Computed values

crystal & system & method & remark & result \\
\hline
H adsorbed on Co/Si-terminated CoSi₂(110) & H coverage 9.9 atoms/nm² (8 per cell), most weakly bound adatom at its most stable site, the rest staying adsorbed & rev-vdW-DF2 & metastable, as a structure with another adatom moved lies lower & largest displacement of a host atom (in the cell, from all its H atoms together) 0.14 Å; strain energy of the host lattice (in the cell, from all its H atoms together) 0.26 eV \\
the transition state for diffusion of H into the Cu(100) surface & the most weakly bound atom of an adsorbed layer of 15.4 H atoms/nm² (9 per cell), with the others left on the surface, between its most stable site on the surface and that up to 2.15 Å deep & rev-vdW-DF2 & the saddle leads to a state with another adatom moved & largest displacement of a host atom (in the cell, from all its H atoms together) 0.81 Å; strain energy of the host lattice (in the cell, from all its H atoms together) 1.03 eV \\
subsurface sulfur occupying an interstitial position in Pd(100) & S areal density 1.6 nm⁻², energetically preferred site in the top 2.15 Å of the solid & rev-vdW-DF2 & a host atom moved far off its site & largest displacement of a host atom 1.27 Å; strain energy of the host lattice 1.77 eV \\
atomic F on the Mo/Si-terminated tetragonal MoSi2(110) surface & 1.9 F atoms per nm², energetically preferred site & rev-vdW-DF2 & - & largest displacement of a host atom 0.18 Å; strain energy of the host lattice 0.20 eV \\
S in-diffusion saddle point at the (101̄0)-oriented Ru surface & 1.4 S·nm⁻², surface ⇄ 2.15–4.3 Å subsurface, most stable sites & rev-vdW-DF2 & the saddle leads to a state with a displaced host atom & largest displacement of a host atom 0.96 Å; strain energy of the host lattice 4.14 eV \\
the transition state for diffusion of N into the Mo(100) surface & the most weakly bound atom of an adsorbed layer of 10.1 N atoms/nm² (8 per cell), with the others left on the surface, between its most stable site up to 2.15 Å deep and that 2.15 to 4.3 Å deep & rev-vdW-DF2 & - & largest displacement of a host atom (in the cell, from all its N atoms together) 0.86 Å; strain energy of the host lattice (in the cell, from all its N atoms together) 4.38 eV \\
atomic H on the N-terminated ε-TaN(10-11) surface & the most weakly bound atom of an adsorbed layer of 9.5 H atoms/nm² (8 per cell), with the others left on the surface, most stable site & rev-vdW-DF2 & - & largest displacement of a host atom (in the cell, from all its H atoms together) 0.21 Å; strain energy of the host lattice (in the cell, from all its H atoms together) 1.22 eV \\
subsurface interstitial H under the ferromagnetic Ni(111) surface & the most weakly bound atom of an adsorbed layer of 10.5 H atoms/nm² (5 per cell), with the others left on the surface, most stable site 2.15 to 4.3 Å deep & rev-vdW-DF2 & - & largest displacement of a host atom (in the cell, from all its H atoms together) 0.09 Å; strain energy of the host lattice (in the cell, from all its H atoms together) 0.12 eV \\